Simulation summary

Formula; Symmetry; Case; Method; Remark; Result; expt.
CoAgCu2; R3m; (11-20) surface, 3.9 Å film; r2SCAN meta-GGA; -; "density of states N(E) averaged over approximately EF ± 0.2 eV 0.440 states/eV per atom; spin polarization around the Fermi energy -35.93 %; largest single-site spin moment (m_max) 2.098 Bohr magnetons"; -
cubic zirconium pyrovanadate; Pa-3; In incorporated on the Zr sublattice, 1 in 4; DFT (PBEsol); -; "calculated widest band gap in the vicinity of the Fermi level 2.610 eV; calculated HOMO-LUMO gap 0.000 eV"; undoped ZrV2O7 (Pa-3): optical gap = 2.05 eV (ceramic, 298 K, UV-vis absorption)
V₃W; Fm-3m; neutral W vacancy defect, 32-atom cell; WC; -; density of states N(E) averaged over approximately EF ± 0.4 eV 1.349 states/eV per atom; -
BaCuMg; P4/nmm; -; OFR2; -; density of states N(E) averaged over approximately EF ± 0.2 eV 0.773 states/eV per atom; -
IrRh6Zn; P4/mmm; neutral Zn vacancy, 32-atom cell; OFR2; -; density of states N(E) averaged over approximately EF ± 0.4 eV 1.145 states/eV per atom; -
AlFeLa₂O₆; I4/m; neutral Fe vacancy defect, 40-atom cell; OFR2; not the ground state; calculated HOMO-LUMO gap 0.000 eV; -
Ta3AlB8; P6/mmm; -; DFT (PBEsol); -; density of states N(E) averaged over approximately EF ± 0.4 eV 0.243 states/eV per atom; -
CHf₄N; I4₁md; (100) surface, 7.5 Å film; DFT (PBEsol); -; surface energy γ 2.47 J/m2; -
Ti4NbCN4; R-3m; -; DFT (PBEsol); -; density of states N(E) averaged over approximately EF ± 0.4 eV 0.371 states/eV per atom; -
CuMgScZn; F-43m; (110) surface, 4.5 Å film; DFT (PBEsol); -; density of states N(E) averaged over approximately EF ± 0.2 eV 0.716 states/eV per atom; -
ScTl2BiS4; P2/m; Ge substituting for Bi, 1 in 4; r2SCAN meta-GGA; -; substitution energy 1.04 eV; -
C₆NbTi₅; C2/m; (010) surface, 4.6 Å film; DFT (PBEsol); -; surface energy γ 3.94 J/m2; -